Task: estimate the rev-vdW-DF2 result for CH₃CH₂OH adsorbed on the Mo(110) surface precovered with 1.8 × 10^14 CH₂CHCHCH₂/cm² (periodic surface cell of 1.12 square nanometres) (remark: this method missed its lab check on clean surfaces).
Answer: adsorption energy E_ads (negative = bound) -0.82 eV and change in E_ads with respect to the pristine surface (positive = less strongly bound) 0.10 eV